r2SCAN with a full core hole gives an O atom (neighbours Ga at 1.85 Å (which has 4 O), In at 2.08 Å (4 O), In at 2.16 Å (6 O)) in a-InGaO (In:Ga = 2:1) (pristine, quenched model 6, 1 eV broadening, energies calibrated against the measured ZnO peak) (remark: not checked against measurements; a learned potential made the glass) a peak absorption cross section at the oxygen K edge (1st peak out of 3) of 0.98 Mb, an O K-edge XAS peak cross-section (peak 2 of 3) of 0.95 Mb and an oxygen K-edge X-ray absorption cross section at peak 3 of 3 of 0.86 Mb.